[r2SCAN] Pd1 Pt2 V1 (space group I4/mmm, no. 139): position of the reflectivity dip = 560 nm, minimum reflectance of the dip = 62 %
[r2SCAN] RaPtCm₂O₅ (space group P4/mbm, no. 127): 5d orbital population per Pt atom (occupied states) = 8.3, occupied Pt 5d band center relative to the valence band maximum = -2.53 eV, number of electrons in occupied 6d states per curium atom = 1.2, center of gravity of occupied Cm 6d states relative to the valence band edge E_v = -3.41 eV, number of electrons in occupied 5f states per curium atom = 7.1, center of gravity of occupied Cm 5f states relative to the valence band edge E_v = -1.39 eV
[r2SCAN+rVV10] Cl7 Na3 Sn2 (space group Cmc2₁, no. 36): average Na Bader charge = 0.89 e, average Sn Bader charge = 1.32 e, average Cl Bader charge = -0.76 e
[r2SCAN] Cu1 Ir2 Ni2 (space group P-1, no. 2): ρλ figure of merit along the worst transport axis = 21.3 ×10⁻¹⁶ Ω m²
[r2SCAN] Fe3 Mo1 (space group P4/mmm, no. 123): Fe–Fe nearest-neighbor distance = 2.48 Å, first-neighbor distance r(Mo–Fe) = 2.60 Å
[r2SCAN+rVV10 shifted to the HSE06 gap] Fr1 Nd1 Se3 Zn1 (space group Cmcm, no. 63): refractive index for 589 nm light polarised parallel to the a-axis = 2.50, RI at 589 nm (along b) = 2.36, refractive index n_c at 589 nm = 2.51
[r2SCAN] Sc5Co2In2Ga (space group P4/mbm): first-neighbor distance r(Sc–Co) = 2.51 Å, first-neighbor distance r(Sc–Ga) = 2.88 Å, first-neighbor distance r(Co–In) = 3.05 Å
[r2SCAN] Sc6CO5 (space group C2/m): reflectivity (450 nm) = 31 %, reflectivity (550 nm) = 76 %, reflectivity (633 nm) = 84 %, reflectivity (650 nm) = 85 %